DFT results

Calculations on H interstitial in amorphous In-Ga-Zn-O (In:Ga:Zn = 1:4:1) (174-atom model no. 1) with HSE06 (remark: a learned potential made the glass; the activation energy is too high, to judge by measurements) yield a long-range migration barrier from the lowest-energy site, charge state +1 of 1.34 eV.
With r²SCAN+rVV10 on rev-vdW-DF2 geometries, we obtain for an ordered monolayer of the thiol C10H5F17S (R-SH → RS* + H*, R = 1H,1H,2H,2H-perfluorodecyl, H* on a surface anion) on (001) face of bare monoclinic HfO2 (packing density 1.9 molecules/nm², 1 per supercell) (remark: this kind of calculation missed its lab check; such changes were mostly too negative) a ΔΦ (vacuum level shift, no band bending) of -0.26 eV.
Calculations on the neutral complex [TaCl(OH)4(H2O)] in water (octahedrally coordinated, singlet spin state) with ωB97M-V/SMD//B3LYP-D4 with no outer waters yield an IAO partial charge of Ta of 1.91 e, an IAO partial charge on coordinated Cl of -0.60 e, a mean IAO partial charge on the OH ligands of -0.38 e, a q_IAO(H2O ligand) of 0.19 e and a maximum hydrogen IAO charge of 0.443 e.
Calculations on the TaN(10-11) surface reaction Ta(NH2)F2* → Ta(NH2)F* + F* (ε phase, N-terminated slab) with harmonic transition-state theory on RPBE//rev-vdW-DF2 yield a log10 k_fwd (s⁻¹) at 200 °C of 8.7, a log10 k_fwd (s⁻¹) at 300 °C of 9.5, a log10 k_fwd (s⁻¹) at 400 °C of 10.0 and a log10 of the reverse rate coefficient in s⁻¹ per surface site at 300 °C, for unit coverages of the reacting species of 4.6.
With rev-vdW-DF2, we obtain for the surface reaction between Al(CH3)3* and RhCl(PF3)2* giving Al(CH3)3Cl* and Rh(PF3)2* on rhodium (211) (remark: this method puts whole depositions too far uphill; a bond is so stretched that an adsorbate may be little more than its pieces; a pose with a barely broken bond is lower) a ΔE of reaction with adsorbates at infinite separation of 0.71 eV.
With r2SCAN, we obtain for V_O near the a-Al2O3/a-InGaZnO4 interface (1.4 Å into the amorphous Al2O3 from interface 2, total charge +1, reaction: H in the O vacancy → the vacancy + H on a nearby anion) (remark: one path at one site in one model; not checked against measurements) a forward energy barrier of 2.53 eV.
Calculations on Zn/Hf co-substituted wurtzite Al0.67Sc0.33N with cation-site fractions of 8.33% Zn and 8.33% Hf (fully relaxed, single Al24Sc16Hf4Zn4N48 SQS, single domain) with r2SCAN (remark: not checked against measurements; functionals disagree widely) yield a piezoelectric tensor element e33 of 3.01 C m⁻².
Calculations on the gas-phase electron–WCl2(OH) collision process yielding the WCl(OH)⁺ fragment ion, a neutral Cl atom and 2 free electrons with ωB97M-V//ωB97X-D3(BJ) (remark: not checked against measurements) yield a thermochemical threshold at 0 K of 11.84 eV.
Calculations on Ti(OiPr)4 adsorbed on Ru(0001), with a quarter layer of O in hcp hollows (2×2) (coverage 0.57 × 10¹⁴ cm⁻², molecular state) with r²SCAN+rVV10 yield a shortest adsorbate–surface O–Ru distance of 2.10 Å, a shortest adsorbate–surface Ti–O distance of 2.02 Å, a shortest adsorbate–surface H–Ru distance of 1.93 Å, a largest change in d(Ti–O) from the free to the adsorbed molecule of 0.229 Å, a largest change in d(C–H) from the free to the adsorbed molecule of 0.061 Å and a largest change in d(C–O) from the free to the adsorbed molecule of -0.042 Å.
With r²SCAN+rVV10//rev-vdW-DF2, we obtain for the reaction CHCCHCHC* → CCHCHC* + CH* on Ni(111) (remark: the same calculation in rev-vdW-DF2 missed its lab check) a transition-state energy relative to the adsorbed reactant of 1.06 eV.
Calculations on c-[CCCH(O)CCHCH]* → CCHCHCCCHO* on Mo(111) with rev-vdW-DF2 (remark: not checked against measurements) yield a ΔE of reaction with adsorbates at infinite separation of -1.30 eV.
Calculations on an O atom (bonded to 3 In and 1 Zn; 3.31 Å from the defect) at an O vacancy (charge 0; the missing O was bonded to 1 In, 1 Ga and 1 Zn; nearest metals In at 1.6 Å, Ga at 1.7 Å, Zn at 1.8 Å, In at 3.7 Å and Zn at 4.0 Å) in reduced-density amorphous InGaZnO4 (ρ = 4.75 g cm⁻³) with r2SCAN (remark: not checked against measurements; a learned potential made the glass; with the core hole its sign may differ) yield an initial-state O 1s core-level binding energy shift relative to the O average in the defect-free film of 0.04 eV and an initial-state O 1s core-level binding energy shift relative to the same atom in the defect-free structure of 0.04 eV.
Calculations on the band of the symmetric stretch of H bonded to two Ga (mixed with the antisymmetric stretch of H bonded to two Ga; one mode per cell) at the reacting site after the step H2O(g) → OH* + H* (at an adatom and the nearest rest atom (bare Ga and bare Ga)) on clean GaN(0001)-2×2 with Ga adatoms (simulation cell of 1.0 nm²) with PBEsol (remark: the product may have lower forms) yield a vibrational frequency in the harmonic approximation of 1023 cm^-1.
With transition-state theory on r²SCAN+rVV10, we obtain for the reaction Zr(NMe2)4 → C8H23N4Zr* + H* (by C-H scission; Zr(NMe2)4 = tetrakis(dimethylamido)zirconium) on pristine Co(0001) (0.84 nm² slab cell, gas phase at 10 Pa) (remark: this method missed its lab check on sticking probabilities; crowded by its periodic images; with estimated vibrations) an Arrhenius parameter Ea for the rate constant from the adsorbed state at 250 °C of 0.51 eV, a log10(A / s⁻¹) for the reaction from the adsorbed state at 250 °C of 13.2, a log k (base 10, k in s⁻¹) for the surface reaction from the adsorbed state at 250 °C of 8.3, a log10 of the reverse rate constant in s⁻¹ at 250 °C of 4.7 and a log10 of the reactive sticking probability at 250 °C of 0.0.
Calculations on an In atom (bonded to 6 O at 2.08 to 2.35 Å) in amorphous In-Ga-Zn-O (In:Ga:Zn = 2:2:1) (sample 2, generated by quenching, no defect introduced) with LAK on r²SCAN geometries (remark: such values missed their lab check, which had only other elements; a learned potential made the glass; the sign means little, as η is near 1) yield a C_Q(¹¹⁵In) of -185 MHz.
With rev-vdW-DF2//r²SCAN+rVV10, we obtain for Si2Cl6 adsorbed on hydroxylated bixbyite Y2O3(111), with 3.1 bridging OH per nm² (coverage 0.52 per nm², reacted: split into Si2Cl5 (on O and Y) and Cl (on Y), 1 Si-Cl bond opened) (remark: not checked against measurements; other products may be lower) an adsorption energy with surface reaction, referenced to the gas-phase molecule (exothermic negative) of -4.60 eV.
With PBEsol on r²SCAN geometries, we obtain for Mo on W's site in amorphous WN (mean over sites) (remark: not checked against measurements; a learned potential made the glass) an energy of substitution with Mo and W chemical potentials taken from the bulk elements of -0.34 eV.
With ωB97M-V//ωB97X-D3(BJ), we obtain for the gas-phase dissociation NiClBr⁻ → NiCl⁻ + Br (remark: not checked against measurements; a ground state's spin is unsure) an energy change on dissociation at 0 K of 4.81 eV.
Calculations on the reaction Ir(C2H4)(Cp)* → Ir(Cp)* + C2H4* on Al/Ir-terminated IrAl(110) with harmonic transition-state theory on rev-vdW-DF2 (remark: this method missed its lab check on barriers) yield a log10 k_fwd (s⁻¹) at 200 °C of 0.8, a log10 k_fwd (s⁻¹) at 300 °C of 3.2, a log10 k_fwd (s⁻¹) at 400 °C of 4.9 and a log10 of the reverse rate coefficient in s⁻¹ per surface site at 300 °C, for unit coverages of the reacting species of -1.8.
Calculations on tetragonal (P42/nmc) HfO2 with Ce on 12.5% of the cation sites, the dopants occupying adjacent cation planes in turn, normal to the c axis of the polar phase (relaxed lattice, Hf28Ce4O64 simulation cell) with r²SCAN+rVV10 (remark: the tetragonal cell is distorted, and is tetragonal only on average) yield a Born effective charge Z* of Ce (average) of 5.30 e, a Born effective charge Z* of Hf (average) of 5.30 e and a Born effective charge Z* of O (average) of -2.65 e.
Calculations on the reaction AsH3(g) + H* → AsH2* + H2(g) (exchange with a surface group; the molecule's H atom bonds to the surface group's H atom, and the rest of the molecule stays on the surface) at a surface P atom on InP(001) 2×2 surface under H coverage (one H per dimer, 1.39 nm² cell) with r²SCAN+rVV10 yield a R(H-H) in the transition-state geometry, new bond of 0.87 Å, a R(As-H) in the transition-state geometry, bond broken of 1.99 Å, a R(P-H) in the transition-state geometry, bond broken of 1.94 Å and a lower bound on the TS imaginary frequency of 212 cm^-1.
Calculations on a Si atom (bonded to 4 O at 1.60 to 1.63 Å; 1.1 Å into the amorphous SiO2 from the interface) in a stack of Si(001)–SiO2 interface model 3 with r²SCAN ΔSCF on HSE06 geometries (remark: atoms' shifts narrowly missed their lab check; one small model of the interface; the frozen core made Si's shifts 12% too large in test molecules; includes this model's interface dipole) yield a Si 2p XPS peak shift towards higher binding energy from the average position inside the elemental silicon of 3.69 eV.
Calculations on the Ag_Cu–Cl_Cu defect pair in Cu (Fm-3m, no. 225) (separated by 4.34 Å, their lattice sites by 4.37 Å, 2 host atoms adjacent to both, 108-site supercell) with PBEsol on rescaled r²SCAN geometries (remark: the same calculation in r2SCAN missed its lab check on indium's pairs in Cu and Ag) yield an E_bind (> 0 attractive, < 0 repulsive) of 0.008 eV.
With HSE06 ΔSCF on r²SCAN+rVV10 geometries, we obtain for a C atom (in C4H11N2, which has no bond to the surface; bonded to 3 H and C) of reacted N,N'-dimethylacetamidine (turned into C4H11N2 (with H from the slab, with no bond to the surface)) on α-cristobalite SiO2(101) surface with 4.9 single silanol groups per nm² (coverage 0.61 × 10¹⁴ cm⁻²) (remark: not checked against measurements; other products may be lower) a core-level C 1s binding-energy shift (relative to C bonded to 3 H and C in gaseous HMe-amd) of 0.76 eV.
Calculations on an O atom (neighbours Ga at 1.88 Å (which has 4 O), Ga at 1.94 Å (4 O), In at 2.16 Å (5 O), Zn at 2.29 Å (4 O); 2.33 Å from the defect) at an O vacancy (charge +2; the missing O was bonded to 2 Ga and 1 Zn; nearest metals Zn at 2.2 Å, Ga at 2.3 Å, Ga at 2.3 Å, Ga at 3.0 Å and Ga at 3.2 Å) in amorphous In-Ga-Zn oxide (In:Ga:Zn = 1:2:1) (1 eV broadening, energy scale calibrated to ZnO's measured peak) with r²SCAN with a full core hole (remark: not checked against measurements; a learned potential made the glass) yield an O K-edge absorption cross section at the 1st of 2 peaks of 1.44 Mb and an O K-edge absorption cross section at the 2nd of 2 peaks of 1.04 Mb.
Calculations on the reaction N(CH3)2* → CH3NCH2* + H* on Si-terminated PtSi(011) (axes b < a < c) with RPBE//rev-vdW-DF2 yield a transition-state energy relative to the adsorbed reactant of 0.86 eV.
Calculations on Sc-substituted wurtzite GaN (25% of all cation sites) with neighboring c-plane cation layers filled one by one (relaxed lattice, Ga36Sc12N48 simulation cell) with LDA (remark: not checked against measurements) yield a longitudinal bulk acoustic wave velocity along the c axis, open circuit of 7.77 km s⁻¹.
With ωB97M-V//ωB97X-D3(BJ), we obtain for the product-side complex in the gas-phase protolytic ligand exchange Co(CH2CHCH2)(CO)3 + CH3OH → Co(CH3O)(CO)3 + CH3CHCH2 (singlet state) (remark: not checked against measurements) an enthalpy minus the summed enthalpies of the isolated reactants, all at 298 K of 11.6 kJ/mol.
Calculations on an In atom (with a share of the trapped electrons; neighbours O at 2.17, 2.19, 2.20 and 2.39 Å; nearest metal In at 2.97 Å; 1.95 Å from the defect) at an O vacancy holding one H (charge -1; as H on metal; the missing O was bonded to 3 In and 1 Zn; nearest metals In at 1.7 Å, In at 2.0 Å, In at 2.3 Å, In at 3.5 Å and In at 3.9 Å) in amorphous In-Ga-Zn oxide (In:Ga:Zn = 10:1:1) with LAK on r²SCAN geometries (remark: such values missed their lab check, which had only other elements; a learned potential made the glass; it may ionize in a larger cell; metals trap two of the electrons, and in HSE06 such forms are almost never as stable as charge +1) yield a C_Q(¹¹⁵In) of -245 MHz and an EFG tensor asymmetry of 0.69.
With r²SCAN+rVV10, we obtain for an O atom (in C5H8O2; bonded to H and C; accepting an H bond from N, donating an H bond to O) of reacted acetylacetone (enol) (inserted into a surface Si-Si bond) on NH2/H-terminated Si(100)-(2×1) (one of each per dimer, all NH2 on the same side of the dimer row) (coverage 0.85 × 10¹⁴ cm⁻²) (remark: other products may be lower) a bonded O–H distance of 0.98 Å, a bonded O–C distance of 1.36 Å, an acceptor···H separation in the H bond accepted from N–H of 2.08 Å, a H···O distance of the donated hydrogen bond of 1.78 Å and a z coordinate relative to the highest non-hydrogen atom of the slab without adsorbate of 1.7 Å.
With PBEsol, we obtain for Pca2₁ HfO2 with La on 6.25% and Ta on 6.25% of the cation sites ((001) growth plane, 0% biaxial strain, disorder represented by a single quasi-random Hf28La2Ta2O64 supercell) (remark: not checked against measurements) an average low-frequency dielectric constant at constant strain of 24.3, a static relative permittivity εr along the film normal at constant strain of 24.3, a ⟨ε∞⟩ of 5.20, a low-frequency dielectric constant along [100], the long axis, at constant strain of 21.5, a strain-clamped static dielectric constant εbb of 27.2 and a κ along the polar axis c (static, fixed strain) of 24.3.
Calculations on a silicon monovacancy (V_Si) in NiSi (Pnma, no. 62) with r²SCAN + transition-state theory with r²SCAN vibrations (remark: this method missed its lab check on diffusion in compounds) yield a log10 of the defect diffusion coefficient along the a axis in cm²/s at 300 °C of -14.4.